Simulation summary

compound & space group & functional & calculated single-spin-channel band gap [eV] \\
\hline
MnCo$_{3}$Sb$_{12}$ & R$\bar{3}$ & HSE06 & 0.62 \\
Ca$_{2}$PdRuO$_{6}$ & C2/m & HSE06 & 1.99 \\
Heusler Co$_{2}$FeSi & - & HSE06 & 1.97 \\
BaSc(PO$_{4}$)$_{2}$ & P$\bar{3}$m1 & HSE06 & 6.58 \\